monolayer SiSe in the SnS structure, concerted switching of the whole cell at fixed lattice vectors, s the path length through all atomic coordinates by r2SCAN+rVV10 (remark: not checked against measurements) -> ferroelectric displacement of the metal ions along armchair at s = 0.4 Å 0.55 Å, ferroelectric displacement of the metal ions along armchair at s = 0.8 Å 0.29 Å, ferroelectric displacement of the metal ions along armchair at s = 1.26 Å 0.05 Å, ferroelectric displacement of the metal ions along armchair at s = 1.61 Å 0.00 Å, ferroelectric displacement of the metal ions along armchair at s = 2 Å 0.00 Å